Simulation summary

When antisite B on the N sublattice (B_N) in cubic BN (charge +1, spin 1/2, about Cs symmetry, nucleus: B with 4 N at 1.55 to 1.57 Å, 4.0 Å from the atom with the most spin, mean of 2 alike) is calculated with DD-PBE0 on HSE06 geometries (remark: the ground state is unsure), the isotropic ¹¹B hyperfine coupling a is 6.70 MHz, the axial ¹¹B hyperfine coupling b (A∥ = a + 2b) is 1.80 MHz, the quadrupole coupling eQVzz/h of ¹¹B is 0.31 MHz and the net spin on the atom (in its Voronoi cell) is 0.012 electrons.